Simulation summary

DFT (r2SCAN) predicts that In3Al2B3P8 (space group P222) (+2% biaxial strain in the (010) plane) has a computed band gap Eg of 0.8 eV.
DFT (PBEsol) gives HfZr2Co9 (space group R-3m) (-1% biaxial strain parallel to (0001)) a computed band gap Eg of 0.0 eV.
RS-DDH predicts that Cs2InF5 (space group P4/mmm) (+1.5% biaxial strain parallel to (001)) has a computed band gap Eg of 9.8 eV.
HSE06+D3 gives In3GaTeSe2S (space group Cm) (ordered, space group Cm, 0% unlike pairs) a computed band gap Eg of 1.3 eV.
DFT (LDA) predicts that Ni2AuAl (space group F-43m) (lattice parameters set to Ni2AuSn values) has a computed band gap Eg of 0.0 eV.
TPSS predicts that Co2TaSi2 (space group I4/mmm) (+2.4% biaxial strain in the (100) plane) has a computed band gap Eg of 0.0 eV.
SCAN+rVV10 gives Pb2FeTaO6 (space group Pmm2) (remark: not the ground state; doubtful: the gap is so narrow that the bands may be crossed or inverted) a computed band gap Eg of 0.1 eV.
PBEsol+DMFT predicts that MnB4 (space group Immm) (-2.4% biaxial strain parallel to (100)) has a computed band gap Eg of 0.0 eV.
PBEsol+DMFT predicts that MnTe (space group I4/m) (lattice parameters set to NiTe values) has a computed band gap Eg of 0.0 eV. In the lab, unstrained MnTe (NiAs type, P63/mmc) shows an optical gap of 1.3 eV (bulk, p-d transition).
MS2 gives AgCd2AlTe4 (space group I-42m) a computed band gap Eg of 1.2 eV.
hybrid DFT (HSE06) gives CdAsP (space group C2) (lattice parameters set to CdSbP values) a computed band gap Eg of 0.8 eV.
hybrid DFT (HSE06) gives Fe6GaTl (space group P4/mmm) (+0.75% biaxial strain parallel to (001)) a computed band gap Eg of 0.0 eV.